DFT results

HSE06 on r²SCAN geometries run on amorphous In-Ga-O with In:Ga = 2:1, O atom (neighbours Ga at 1.88 Å (which has 5 O), In at 2.03 Å (4 O), In at 2.28 Å (6 O), In at 2.31 Å (6 O); 3.87 Å from the defect) at an O vacancy (charge +2; the missing O was bonded to 2 In and 1 Ga; nearest metals Ga at 2.0 Å, In at 2.0 Å, In at 2.5 Å, In at 3.4 Å and In at 3.4 Å) (remark: such values missed their lab check; a learned potential made the glass) finished: C_Q(¹⁷O) = -3.24 MHz, EFG asymmetry parameter η = 0.42
optB88-vdW//rev-vdW-DF2 run on the reaction Al(iPr-amd)Cl* → AlCl* + iPr-amd* on Al/Cu-terminated θ-CuAl2(101), iPr-amd: N,N'-diisopropylacetamidinate (remark: this method puts whole depositions too far uphill) finished: reaction energy with each species adsorbed separately = 0.51 eV
HSE06 run on rutile SnO2, Vac_Sn center, overall spin moment 1 μB when the defect charge is -3, 0 μB when it is -4 (remark: an unsure charge correction; such values missed their lab check) finished: Franck–Condon energy E_FC in final charge state -3, from the ground-state geometry of initial charge state -4 = 0.94 eV, S (q = -3, from the q = -4 geometry) = 26, effective vibrational quantum ħΩ at charge -3 along the generalized coordinate Q between charge states -3 and -4 = 29 meV, Franck–Condon energy E_FC in final charge state -4, from the ground-state geometry of initial charge state -3 = 1.34 eV, S (q = -4, from the q = -3 geometry) = 37, effective vibrational quantum ħΩ at charge -4 along the generalized coordinate Q between charge states -3 and -4 = 32 meV
HSE06 on r²SCAN geometries run on amorphous In-Zn oxide (In:Zn = 2:1), O atom (bonded to 4 In; 2.98 Å from the defect) at interstitial H (charge +1; as a hydroxyl; nearest metals In at 2.5 Å, In at 2.6 Å, Zn at 2.7 Å, In at 2.8 Å and Zn at 2.9 Å) (remark: such values missed their lab check; a learned potential made the glass) finished: C_Q(¹⁷O) = 3.98 MHz
DD-PBE0 + transition-state theory with r²SCAN prefactors run on two H trapped at one O vacancy in amorphous Ga–Zn–O with an Ga:Zn cation ratio of 1:5, average over sites (remark: a learned potential made the glass; not checked against measurements) finished: log₁₀(k/s⁻¹), 2 M–H → H2 via the lowest barrier, charge state 0, 100 °C = -14.2, log₁₀(k/s⁻¹), 2 M–H → H2 via the lowest barrier, charge state 0, 250 °C = -6.1, log₁₀(k/s⁻¹), 2 M–H → H2 via the lowest barrier, charge state 0, 400 °C = -1.6
r²SCAN+rVV10 run on polar orthorhombic (Pca21) ZrO2 with Tb on 6.25% of the cation sites and compensating vacancies on 1.56% of the O sites, stress-free, one quasi-random Zr30Tb2O63 cell, lowest unconstrained path found for polarization reversal in 32 formula units (remark: 4f levels left out) finished: cell volume per cation at the saddle point = 34.33 Å3, computed band gap (at the transition state) = 4.30 eV
PBEsol run on Nb_3 cluster on the clean TaC(100) surface, lowest-energy structure found, unreacted with the surface (remark: the same calculation in r2SCAN+rVV10 missed its lab check; the program warned about an electronic state) finished: cluster binding energy per atom with respect to atoms in vacuum (> 0 if bound) = 6.29 eV
RPBE-D3//r²SCAN+rVV10 run on dicobalt hexacarbonyl tert-butylacetylene adsorbed on Si(111), with one Cl on each top Si atom, coverage 0.87 per nm², intact (remark: not checked against measurements) finished: E_ads (negative for stable adsorption) = -0.65 eV